formula & system & method & remark & minimum bond distance r$_{min}$(Hf–O) [Å] & largest bonded Hf–O distance [Å] & d(Hf–O_ads) [Å] \\
\hline
aminated monoclinic HfO2(001), with 3.8 bridging NH2 and 3.8 bridging OH per nm² & surface Hf atom (bonded to 6 O, and to O of the adsorbate; 1.6 Å below the adsorbate-free surface's top heavy atom) beside reacted W(CO)6 (turned into C6H2NO6W (with NH2 from the slab, on Hf)), coverage 0.95 per nm² & r2SCAN+rVV10 & the surface is metastable, as it has a lower form; other products may be lower & 2.01 & 2.23 & 2.27 \\